{"formula": "YWN3", "sg": "No. 15", "xc": "HSE06", "theoretical smallest direct band-gap energy E_g,dir [eV]": 3.55, "theoretical E_gap with SO coupling [eV]": 3.37, "theoretical E_g^dir (with SOC) [eV]": 3.52}
{"formula": "MgTi2O4", "sg": "P1", "xc": "HSE06", "theoretical smallest direct band-gap energy E_g,dir [eV]": 2.27}
{"formula": "Y2RhPt", "sg": "No. 26", "xc": "r²SCAN", "yttrium 4d occupation number per atom": 1.9, "occupied Y 4d band centre relative to E_F [eV]": -2.51, "rhodium 4d occupation number per atom": 8.5, "occupied Rh 4d band centre relative to E_F [eV]": -2.11, "platinum 5d occupation number per atom": 9.0, "occupied Pt 5d band centre relative to E_F [eV]": -3.51}
{"formula": "Rb6CaBr8", "sg": "No. 148", "xc": "r2SCAN+rVV10", "average electron effective mass [mₑ]": 0.40}